DFT results

KLaTcO4 (Cmcm)
functional: r²SCAN
maximum local magnetic moment: 1.38 μB
μ_0M_s: 0.00 T
magnetic energy difference ΔE = E_other − EFM (lowest-energy other order): -324 meV per magnetic atom

YRuB3 (Cmcm), spin-restricted
functional: GGA-PBE
bulk modulus K: 136 GPa

Na2AgBiO4 (P2/c)
functional: r²SCAN
mass density: 6.55 g/cm3
E_compound − E_competing phases: 48 meV atom⁻¹
cohesive energy: 3.49 eV per atom

Ba3Sn5 (Cmcm)
functional: r²SCAN
formation enthalpy: -0.72 eV per atom